crystal  space group  case  theory  remark  result
GaP  F-43m  recoiling P atom, bonded to 4 Ga, 144-atom cell at 0 K, kicked about 3° off [111], 68° from pointing at a bonded neighbour, on a line that passes 2.0 Å from the Ga atom 4.0 Å ahead  r²SCAN molecular dynamics  not checked against measurements; from the kinematics of one head-on collision with a free atom  threshold H ion energy for any lasting displacement damage 93.4 eV; threshold He ion energy for any lasting displacement damage 28.1 eV; threshold B ion energy for any lasting displacement damage 14.9 eV; threshold F ion energy for any lasting displacement damage 12.1 eV; threshold Ar ion energy for any lasting displacement damage 11.6 eV; threshold As ion energy for any lasting displacement damage 13.8 eV
substitutional Ti on the Al sublattice at the Σ7 (321)/[-111] STGB in CsCl-type RuAl  -  one solute atom per 1.00 nm²  PBEsol  not checked against measurements  solute segregation energy to the energetically preferred site from a substitutional site in bulk RuAl (negative if bound) 0.05 eV